When interstitial chlorine in amorphous gallium zinc oxide (Ga:Zn = 1:1) (at a site where it rests at charge -1 as a chloride ion, with Cl bonded to Zn at 2.34 Å, Ga at 2.58 Å, Zn at 2.79 Å, Fermi level at the conduction band minimum, against ½Cl2) is calculated with HSE06 (relaxed in HSE06) (remark: a learned potential made the glass; not checked against measurements; one site in one model), the formation energy at charge -1 is -1.06 eV.

We ran r2SCAN+rVV10//rev-vdW-DF2 on NH* on Ru(0001) at a NH precoverage of 5.9 nm⁻² (supercell area of 1.02 nm²) (remark: the same calculation in rev-vdW-DF2 missed its lab check on clean surfaces) and found that its energy of formation from NH<sub>3</sub>(g) and H<sub>2</sub>(g) is -0.27 eV and its E<sub>ads</sub> − E<sub>ads</sub>(clean surface), positive if weaker is 0.59 eV.

We ran RPBE//rev-vdW-DF2 on TiCpCl adsorbed on Si-terminated C54-TiSi2(111) precovered with 8.8 Si per nm² (supercell area of 1.36 nm²) (remark: the same calculation in rev-vdW-DF2 missed its lab check on clean surfaces) and found that its formation energy relative to Ti(s), CH<sub>4</sub>(g), HCl(g) and H<sub>2</sub>(g) is 3.93 eV and its E<sub>ads</sub> − E<sub>ads</sub>(clean surface), positive if weaker is -0.08 eV.

We ran DD-PBE0 on H_i in amorphous InGaZnO<sub>4</sub> with a low mass density of 5.24 g/cm³ (site-averaged, E<sub>F</sub> at the CBM, relative to ½H<sub>2</sub>) (remark: a learned potential made the glass; not checked against measurements) and found that its formation energy at charge +1 is -0.13 eV and its defect formation energy for q = -1, with only the hydride counted at q = -1 is 0.34 eV.